Computed values

crystal  space group  case  functional  nearest-neighbour W–N distance, charge state 0 [Å]  displacement of W from the lattice site in charge state 0 [Å]  nearest-neighbour W–N distance, charge state -1 [Å]  displacement of W from the lattice site in charge state -1 [Å]  nearest-neighbour W–N distance, charge state -3 [Å]  displacement of W from the lattice site in charge state -3 [Å]
Al$_7$BN$_8$  No. 8  substitutional W impurity at the B site, an ordered alloy  DD-RSH-CAM  2.06  0.27  2.15  0.28  2.13  0.27